Compound & Case & Functional & Remark & Result \\
\hline
baddeleyite-type HfO$_2$ & S dopant on an O site, at the O site with 3 Hf neighbors (average distance 2.08 Å), spin moment 1 μB in the +3 charge state and 0 μB in the +2 charge state & DD-r2SCAN & it has rearranged away from the named sites; one charge is never the lowest (negative U) & total mass-weighted distortion ΔQ (+3/+2) 4.96 amu^½ Å; maximum displacement of any atom between the q = +3 and q = +2 geometries 0.45 angstrom \\
β-Si$_3$N$_4$ & Au dopant on a Si site, spin-polarized, total moment 2 μB at charge state +1 and 1 μB at charge state 0 & HSE & the spin is unsure & total mass-weighted distortion ΔQ (+1/0) 1.08 amu^½ Å; maximum displacement of any atom between the q = +1 and q = 0 geometries 0.13 angstrom \\